Computed values

HfMoN2 (space group P-3m1) (-4.5% biaxial strain in the (0001) plane, other dimensions held) was studied in DFT-PBE, where its average nearest-neighbor distance equals 2.167 Å, its distance from hafnium to the closest atom in its first coordination shell equals 2.216 Å and its largest Hf–ligand distance in the first coordination shell equals 2.216 Å.
Within DFT (LDA), a sheet of InGaS2 is found to have an average nearest-neighbor distance of 2.410 Å, a z$_{max}$ − z$_{min}$ of the atomic positions of 4.878 Å, a lattice parameter along the a axis of 3.662 Å and a ⟨d⟩ from the S site to its 3 NNs of 2.410 Å.
YIn4N5 (space group I4/m) (on the lattice of YSc4N5) was studied in DFT (r2SCAN), where its average nearest-neighbor distance equals 2.246 Å and its ⟨d⟩ from the In site to its 6 NNs equals 2.289 Å.
CdSnO$_{2}$ (space group #99) (on the lattice of SnZnO2) was studied in PBE+D3(BJ), where its average nearest-neighbor distance equals 2.197 Å and its ⟨d⟩ from the Cd site to its 4 NNs equals 2.240 Å.
Within DFT (r2SCAN), ordered Ge$_{0.25}$Si$_{0.75}$ (space group #63) (+4.5% uniaxial strain along [001], other dimensions held) is found to have an average nearest-neighbor distance of 2.379 Å, a distance from germanium to the closest atom in its first coordination shell of 2.422 Å and a largest Ge–ligand distance in the first coordination shell of 2.450 Å.
Within DFT-PBE, Co$_{3}$Mn$_{3}$AsP$_{2}$ (space group #189) (+6.75% shear strain between [1-100] and [11-20]) is found to have an average nearest-neighbor distance of 2.282 Å, a distance from arsenic to the closest atom in its first coordination shell of 2.329 Å and a largest As–ligand distance in the first coordination shell of 2.507 Å.
Within DFT-PBE, InGa3AlN5 (space group Cm) (+3% uniaxial strain along [100], other dimensions held) is found to have an average nearest-neighbor distance of 1.979 Å, a distance from nitrogen to the closest atom in its first coordination shell of 1.918 Å and a largest N–ligand distance in the first coordination shell of 2.208 Å.
Within DFT (LDA), PbSnSb2 (space group R3m) (on the lattice of PbSnBi2) is found to have an average nearest-neighbor distance of 3.070 Å and a ⟨d⟩ from the Sb site to its 6 NNs of 3.137 Å.
Bi$_{2}$AgS$_{3}$Br (space group #11) (+2.4% uniaxial strain along [100], other dimensions held) was studied in DFT-PBEsol, where its average nearest-neighbor distance equals 2.715 Å, its distance from bismuth to the closest atom in its first coordination shell equals 2.594 Å and its largest Bi–ligand distance in the first coordination shell equals 3.333 Å.
An ultrathin sheet of InAsSTe$_{2}$ was studied in DFT-PBEsol, where its average nearest-neighbor distance equals 2.741 Å, its z$_{max}$ − z$_{min}$ of the atomic positions equals 6.596 Å, its lattice parameter along the a axis equals 3.988 Å and its ⟨d⟩ from the As site to its 3 NNs equals 2.561 Å.
Mn$_{2}$CuAsSe$_{4}$ (space group #8) (+2% biaxial strain in the (001) plane, other dimensions held) was studied in DFT-PBEsol, where its average nearest-neighbor distance equals 2.425 Å, its distance from manganese to the closest atom in its first coordination shell equals 2.426 Å and its largest Mn–ligand distance in the first coordination shell equals 2.551 Å.
BiMg$_{14}$LiO$_{16}$ (space group #123) (+2% biaxial strain in the (001) plane, other dimensions held) was studied in DFT-PBEsol, where its average nearest-neighbor distance equals 2.086 Å, its distance from lithium to the closest atom in its first coordination shell equals 2.158 Å and its largest Li–ligand distance in the first coordination shell equals 2.248 Å.
Within DFT-PBE, HfO2 (space group Pca21) (remark: doubtful) is found to have an average nearest-neighbor distance of 2.067 Å.
Within DFT (r2SCAN), Hf$_{2}$Si$_{2}$SO$_{7}$ (space group #8) (+1.8% shear strain between [100] and [010]) is found to have an average nearest-neighbor distance of 1.740 Å, a distance from silicon to the closest atom in its first coordination shell of 1.615 Å and a largest Si–ligand distance in the first coordination shell of 1.672 Å.
Within DFT-PBEsol, AlIrRuTi (space group #99) (+3% uniaxial strain along [001], other dimensions held) is found to have an average nearest-neighbor distance of 2.625 Å, a distance from iridium to the closest atom in its first coordination shell of 2.658 Å and a largest Ir–ligand distance in the first coordination shell of 3.083 Å.
ordered Cd$_{0.5}$Zn$_{0.5}$S$_{0.75}$Se$_{0.25}$ (space group #156) (+1.5% biaxial strain in the (0001) plane, other dimensions held) was studied in DFT-PBEsol, where its average nearest-neighbor distance equals 2.419 Å, its distance from sulfur to the closest atom in its first coordination shell equals 2.322 Å and its largest S–ligand distance in the first coordination shell equals 2.525 Å.
ordered W$_{0.5}$Mo$_{0.5}$Pt (space group #6) (+4.5% uniaxial strain along [001], other dimensions held) was studied in DFT (r2SCAN), where its average nearest-neighbor distance equals 2.760 Å, its distance from tungsten to the closest atom in its first coordination shell equals 2.718 Å and its largest W–ligand distance in the first coordination shell equals 3.047 Å.
rutile-type zirconia (space group #136) (-2.25% biaxial strain in the (001) plane, other dimensions held) was studied in DFT-PBEsol, where its average nearest-neighbor distance equals 2.052 Å, its distance from zirconium to the closest atom in its first coordination shell equals 2.052 Å and its largest Zr–ligand distance in the first coordination shell equals 2.080 Å.
NiOs$_{3}$Sb$_{3}$As$_{5}$ (space group #6) (-3% biaxial strain in the (001) plane, other dimensions held) was studied in DFT-PBE, where its average nearest-neighbor distance equals 2.471 Å, its distance from arsenic to the closest atom in its first coordination shell equals 2.384 Å and its largest As–ligand distance in the first coordination shell equals 2.625 Å.
Within DFT (r2SCAN), Al4Sb3N (space group P-43m) (on the lattice of Ga4Sb3N) is found to have an average nearest-neighbor distance of 2.267 Å and an average distance from the Al site to the atoms in its nearest-neighbour shell of 2.025 Å.
ilmenite potassium metaantimonate (on the lattice of AgSbO3) was studied in DFT-PBE, where its average nearest-neighbor distance equals 2.101 Å and its ⟨d⟩ from the K site to its 3 NNs equals 2.499 Å.
Within DFT-PBEsol, an ultrathin sheet of MoReSe$_{4}$ is found to have an average nearest-neighbor distance of 2.504 Å, a z$_{max}$ − z$_{min}$ of the atomic positions of 3.585 Å, a lattice parameter along the a axis of 3.193 Å, a b of 5.680 Å and a ⟨d⟩ from the Re site to its 6 NNs of 2.510 Å.
TaO2H (space group P4/mmm) (on the lattice of TaO2F) was studied in DFT-PBE, where its average nearest-neighbor distance equals 1.971 Å and its ⟨d⟩ from the H site to its 2 NNs equals 2.054 Å.
BN (space group F-43m) (+3% biaxial strain in the (111) plane, other dimensions held) was studied in DFT-PBEsol, where its average nearest-neighbor distance equals 1.563 Å, its distance from nitrogen to the closest atom in its first coordination shell equals 1.563 Å and its largest N–ligand distance in the first coordination shell equals 1.603 Å.